Calculated properties

AgInPd₄Si (P4/mmm, No. 123)
functional: phonons alone in PBEsol, at 300 K
mean free path of electrons at 300 K: 25.6 nm